Formula & Symmetry & Method & Electron-phonon resistivity at 300 K [uOhm cm] \\
\hline
CaNi$_{2}$GaSi & No. 107 & r²SCAN & 15 \\